{"formula": "PbSnSeTe", "sg": "C2, No. 5", "xc": "optB86b-vdW", "energy of mixing from Pb2SeTe and Sn2SeTe in the Pmm2 structure [meV/atom]": 2.120}